gaseous Nb(OMe)⁻, quartet, anion of: methoxoniobium by ωB97X-D3(BJ) -> Nb-O distance 1.948 Å
gaseous Nb(O)Me2⁺, singlet, cation of: dimethyloxoniobium by ωB97X-D3(BJ) -> Nb-O distance 1.651 Å, Nb-C distance (center to ligand) 2.087 Å, C-Nb-C angle 107 degrees, C-Nb-O angle 102 degrees
the product complex of the gas-phase silylation Nb(CH3O)5 + SiH4 → Nb(CH3O)4(SiH3) + CH3OH, singlet by ωB97X-D3(BJ) -> Nb-O distance (bond that the reaction breaks) 2.39 Å, Nb-O Mayer bond order (bond that the reaction breaks) 0.27, H-Si distance (bond that the reaction breaks) 2.59 Å, H-Si Mayer bond order (bond that the reaction breaks) 0.03, Nb-Si distance (bond that the reaction forms) 2.68 Å, Nb-Si Mayer bond order (bond that the reaction forms) 0.88
protolytic elimination of HF from NbF5 + CH3OH to form Nb(CH3O)F4 in the gas phase by ωB97X-D3(BJ) -> Nb-O distance (new bond in the first product) 1.83 Å, Nb-O Mayer bond order (new bond in the first product) 1.09, Hirshfeld charge on the Nb in the first product 1.10 e, H-F distance (new bond in the second product) 0.93 Å, H-F Mayer bond order (new bond in the second product) 0.97